DD-PBE0 on HSE06 geometries predicts that Ba on Hf's site next to Ta on Hf's site in monoclinic HfO2 (P21/c) (charge 0, spin 1/2, about C1 symmetry, nucleus: Hf with 7 O at 2.00 to 2.77 Å, 2.77 Å from the atom with the most spin) (remark: this charge is never the stable one; the isotropic part lacks core polarization) has an isotropic ¹⁷⁷Hf hyperfine coupling a of -14.6 MHz and an axial ¹⁷⁷Hf hyperfine coupling b (A∥ = a + 2b) of 0.31 MHz.